Calculations on a Ca$_{7}$Nb$_{2}$O$_{12}$(10$\bar{1}$) slab (space group P2/c) with r2SCAN meta-GGA (remark: perhaps lowered by a distortion) yield a surface energy of 1.1 J/m².